Simulation summary

formula; space group; system; functional; remark; result
Ti₂VCN₂; No. 107; neutral missing vanadium atom, 30-site supercell; vdW-DF2; -; density of states within about 0.4 eV of the Fermi energy 0.400 states/eV per atom
Mn₃Co₈Si₅; No. 221; -; r2SCAN+rVV10; -; "density of states within about 0.4 eV of the Fermi energy 0.228 states/eV per atom; electron spin polarization in an energy window around E_F 88.44 %; max. atomic spin moment m_s 3.268 μB"
BaMo₂F₈(010) surface; No. 71; 4.2-Å-thick slab; r2SCAN+D3(BJ); not the ground state; EA 3.3 eV
Y3CBi; P63/mmc; (10-10) surface, 5.8 Å film; LDA; -; density of states within about 0.2 eV of the Fermi energy 1.068 states/eV per atom
Ta₅MoPt₁₀; No. 71; -; PET-OMAD-S (machine-learned potential); -; cell volume per atom 16 Å3/atom
CaSnGe₃O₉; No. 5; -; PBEsol; -; average electron effective mass 0.34 m_0
TiNb2Ni3Cu3Al3; Imm2; -; HSE06; -; cell volume per atom 13 Å3/atom
Hg2ZnTe3; Cc; (010) surface, 6.8 Å film; PET-OMAD-S (machine-learned potential); -; specific surface energy 0.2 J m⁻²
CaAuAs; No. 186; -; r2SCAN; doubtful; "Hill shear modulus 33.69 GPa; Young's modulus E in the Hill approximation 86.93 GPa; C11 163.4 GPa; C12 84.18 GPa; C13 25.87 GPa; C33 83.71 GPa"
In7GaSe6S2; P1; neutral Ga interstitial, 32-atom cell; PBEsol+D3(BJ); -; "theoretical largest energy gap near the Fermi level 0.688 eV; theoretical energy gap between occupied and unoccupied states 0.000 eV"
KAgF₆; No. 166; -; SevenNet-l3i5+D3(BJ) (machine-learned potential); -; bulk modulus K 26 GPa
orthorhombic MnAl₆; -; Li atom occupying an Al lattice site (site 1 of 3), sublattice concentration 1/24; PBEsol+DMFT; -; "largest long-lived d-shell local moment in the paramagnetic state 0.410 μB; highest instantaneous on-site magnetic moment of the d electrons 1.932 μB"